tetragonal CaPbMo2O8 (space group I-4, No. 82), neutral copper interstitial defect, 24-atom supercell; r2SCAN+rVV10; net μ_spin per cell 1 μ_B; maximum local spin moment 0.354 μ_B
trigonal Ge3Si (space group P3m1, No. 156), neutral germanium vacancy (site 6 of 9), 48-atom supercell; DFT (PBEsol) (remark: doubtful); net μ_spin per cell 0.220 μ_B; maximum local spin moment 0.039 μ_B
orthorhombic W3MoS8 (space group Pmm2, No. 25), iron incorporated on the tungsten sublattice (site 2 of 3), substituted fraction x = 1/6; PBE+D3(BJ); net μ_spin per cell 2.003 μ_B; maximum local spin moment 1.738 μ_B
tetragonal potassium palladium(II) chloride (space group P4/mmm, No. 123), strontium incorporated on the potassium sublattice, substituted fraction x = 1/8; r2SCAN+rVV10; net μ_spin per cell 1 μ_B; maximum local spin moment 0.165 μ_B
6H-carborundum (space group P63mc, No. 186), nitrogen incorporated on the carbon sublattice (site 2 of 3), 4.17% N doping; DFT (PBEsol) (remark: doubtful); net μ_spin per cell 0.279 μ_B; maximum local spin moment 0.013 μ_B
Al5GaN4P2 (space group P31m), Pb substituting for Al (3-fold site), 20% Pb; DFT (PBEsol) (remark: doubtful); net μ_spin per cell 0.134 μ_B; maximum local spin moment 0.022 μ_B
trigonal Al3AsSb2 (space group P3m1, No. 156), silicon incorporated on the antimony sublattice (site 4 of 4), 6.25% Si doping; HSE06 hybrid DFT (remark: doubtful); net μ_spin per cell 0.000 μ_B; maximum local spin moment 0.000 μ_B
BaCd2CTe (space group P3m1), Br substituting for Te, 1 in 6; DFT (PBE) (remark: doubtful: the moment doesn't fit the electron count, so bands are partly filled on this k-mesh); net μ_spin per cell 0.778 μ_B; maximum local spin moment 0.044 μ_B